DFT results

HfZrC2 (P4/mmm), (110) surface, 9.3 Å film
functional: DFT-PBE
density of states within about 0.2 eV of the Fermi energy: 0.173 states/eV per atom

ordered Hg0.5Zn0.5S (P3m1), In replacing Hg (site 2 of 3), 1 in every 9 substituted
functional: DFT-PBE
remark: doubtful
total magnetization of the cell: 0.485 Bohr magnetons
highest spin moment of any atom: 0.022 Bohr magnetons